| Formula | Space group | System | measured | Method | Remark | IP [eV] |
|---|---|---|---|---|---|---|
| antifluorite magnesium stannide | Fm-3m | (111) facet, 15.7 Å thick | - | r²SCAN | - | 3.41 |
| α-cristobalite silicon dioxide | P41212 | (100) facet, 5.1 Å thick | SiO2 (amorphous): ionisation energy 9.4 eV | PBE0@PBE | - | 10.30 |
| monoclinic BiSbTe3 | P21/m | sheet, 2 ML | - | PBE+D3(BJ) | - | 4.79 |
| indium(III) phosphide | - | (110) film, approx. thickness 8 Å, As instead of the outermost P | - | LDA | - | 5.03 |
| rock-salt MgS | Fm-3m | (001) surface, 7.8 Å film | - | r²SCAN | - | 5.84 |
| zinc-blende cadmium(II) oxide | - | (110) facet, 5.5 Å thick | - | GGA-PBE | - | 5.54 |
| tetragonal yttrium scandium indium nitride YScInN3 | I4mm | (110) facet, 7.0 Å thick | - | r²SCAN | - | 3.79 |
| orthorhombic gallium aluminum arsenide GaAlAs2 | Pmn21 | (100) facet, 4.1 Å thick | - | LDA | - | 5.73 |
| GeSiO4 | Pmn21 | (100) surface, 7.0 Å film | - | HSE06@PBE | - | 8.35 |
| 4H diamond (carbon) | P63/mmc | (0001) facet, 4.1 Å slab, dangling bonds saturated with H | - | r²SCAN | - | 4.11 |
| monoclinic arsenic selenide | P21/c | sheet, 3 ML | - | PBE+D3 | - | 5.04 |
| rhombohedral AgP2BiSe6 | R-3 | sheet, 1 monolayer | - | r2SCAN+rVV10 | doubtful | 5.85 |
| cubic silicon | Ia-3 | (110) facet, 14.1 Å slab, dangling bonds saturated with H | - | r2SCAN+rVV10 | - | 4.42 |
| orthorhombic tungsten molybdenum oxide WMoO6 | Pmn21 | sheet, 1 monolayer | - | r²SCAN | doubtful | 8.56 |
| hexagonal Cs3HBr2 | P-6m2 | (11-20) facet, 4.9 Å thick | - | GGA-PBE | - | 3.88 |
| tetragonal lanthanum copper oxyselenide | P4/nmm | (100) facet, 8.1 Å thick | - | GGA-PBE | - | 3.62 |
| SrCd2P2 | - | (0001) film, about 15 Å thick (on the ordered crystal's own axes) | - | HSE06@PBE | - | 4.62 |
| wurtzite cuprous chloride | - | (11-20) facet, 5.6 Å thick | - | GGA-PBEsol | - | 5.51 |
| TaReS4 | Pm | sheet, 1 layer | - | r2SCAN+rVV10 | - | 5.90 |
| α-tellurium monoiodide | P-1 | sheet, 1 monolayer | - | PBE0@PBE | - | 6.25 |
| orthorhombic hafnium orthosilicate | Cmmm | (010) facet, 13.1 Å thick | - | r²SCAN | - | 7.50 |
| trigonal gallium aluminum phosphide Ga2AlP3 | P3m1 | (11-20) facet, 7.8 Å thick | - | GGA-PBE | - | 5.51 |
| hexagonal barium gallium nitride Ba3GaN3 | P63/m | (0001) facet, 5.7 Å thick | - | vdW-DF-C09 | - | 2.20 |
| rutile HfO2 | P42/mnm | (100) surface, 9.7 Å film | - | HSE06@PBE | - | 8.98 |
| orthorhombic W2S3Te | Pmn21 | sheet, 2 ML | - | PBE+D3(BJ) | doubtful | 5.74 |
| ZrO2 | Pca21 | (100) surface, 10.5 Å film | - | GGA-PBE | - | 7.29 |
| tetragonal zirconium orthosilicate | I41/amd | (110) facet, 7.0 Å thick | - | GGA-PBEsol | - | 7.66 |
| monoclinic SnGeS2Se2 | Pm | sheet, 2 ML | - | PBE+D3(BJ) | doubtful | 5.63 |
| ZnSiN2 | R3m | (11-20) surface, 6.1 Å film | - | optB88-vdW | - | 5.84 |
| antifluorite sodium telluride | - | (111) facet, 16.4 Å thick | - | PBE0@PBE | - | 5.03 |
| rhombohedral bismuth | R-3m | (0001) facet, 3.9 Å thick | - | GGA-PBEsol | - | 4.69 |
| NaBiO2 | C2/c | (001) surface, 9.6 Å film | - | HSE | - | 5.28 |